Computed values

Y5Hf3N8 (R-3m) was studied in r2SCAN meta-GGA, where its mass density equals 8.54 g/cm³, its energy relative to competing phases equals 7 meV atom⁻¹, its cohesive energy per atom equals 6.85 eV atom⁻¹ and its DOS at the Fermi level equals 0.20 per eV per atom.

Within r2SCAN meta-GGA, CsScW2O8 (P-3m1) is found to have a mass density of 4.65 g/cm³, an energy relative to competing phases of 5 meV atom⁻¹ and a cohesive energy per atom of 6.32 eV atom⁻¹.

Ho5Tl2Sb2 (Cmce) was studied in GGA-PBEsol, where its mass density equals 10.10 g/cm³, its energy relative to competing phases equals -13 meV atom⁻¹ and its DOS at the Fermi level equals 0.92 per eV per atom.

Within r2SCAN meta-GGA, MnN (F-43m) is found to have a mass density of 5.22 g/cm³, an energy relative to competing phases of 149 meV atom⁻¹, a cohesive energy per atom of 4.45 eV atom⁻¹ and a DOS at the Fermi level of 0.69 per eV per atom.

SrCuTeF (P4/nmm) was studied in r²SCAN+rVV10, where its mass density equals 6.09 g/cm³, its energy relative to competing phases equals 3 meV atom⁻¹ and its cohesive energy per atom equals 4.50 eV atom⁻¹.

Within r2SCAN meta-GGA, Zr5O2 (C2/c) is found to have a mass density of 6.77 g/cm³, an energy relative to competing phases of 6 meV atom⁻¹, a cohesive energy per atom of 6.58 eV atom⁻¹ and a DOS at the Fermi level of 0.34 per eV per atom.

Within r²SCAN+rVV10, ordered Hg0.5Cd0.5Te0.5Se0.5 (I212121) is found to have a mass density of 6.84 g/cm³, an energy relative to competing phases of 46 meV atom⁻¹ and a cohesive energy per atom of 2.22 eV atom⁻¹.

Hf2PtN (Cmcm) was studied in r2SCAN meta-GGA, where its mass density equals 15.70 g/cm³, its energy relative to competing phases equals 118 meV atom⁻¹, its cohesive energy per atom equals 7.25 eV atom⁻¹ and its DOS at the Fermi level equals 0.60 per eV per atom.

Within r2SCAN meta-GGA, CaTi2Rh3 (P4/mmm) is found to have a mass density of 7.43 g/cm³, an energy relative to competing phases of -18 meV atom⁻¹, a cohesive energy per atom of 5.36 eV atom⁻¹ and a DOS at the Fermi level of 0.63 per eV per atom.

Within optB86b-vdW, Cs2Zr(BO3)2 (R-3m) is found to have a mass density of 4.64 g/cm³ and an energy relative to competing phases of -6 meV atom⁻¹.

Sr9Pb3O2 (P-3m1) was studied in r2SCAN meta-GGA, where its mass density equals 5.51 g/cm³, its energy relative to competing phases equals 46 meV atom⁻¹ and its cohesive energy per atom equals 3.46 eV atom⁻¹.

delafossite LaCuO2 (R-3m) was studied in r2SCAN meta-GGA, where its mass density equals 5.38 g/cm³, its energy relative to competing phases equals 19 meV atom⁻¹ and its cohesive energy per atom equals 5.87 eV atom⁻¹.